DFT results

GGA-PBEsol predicts that CuRh2Zn (I-4m2) (remark: doubtful) has a Drude plasma energy (mean over directions) of 3.615 eV and a Drude plasma energy (in the basal plane) of 3.814 eV.

r²SCAN predicts that NiCu$_2$Al$_3$ (Cmmm) (in the unit cell of PtCu$_2$Al$_3$) (remark: doubtful) has a Drude plasma energy (mean over directions) of 6.737 eV.

r²SCAN predicts that Mg4RhNi (P4/mmm) has a Drude plasma energy (mean over directions) of 5.251 eV, a Drude plasma energy (in the basal plane) of 4.943 eV, a Drude plasma energy (along c) of 5.818 eV, a resistivity times mean free path, ρλ (mean over directions) of 12.72 10⁻¹⁶ Ω m², a resistivity times mean free path, ρλ (in the basal plane) of 12.87 10⁻¹⁶ Ω m² and a resistivity times mean free path, ρλ (along c) of 12.44 10⁻¹⁶ Ω m².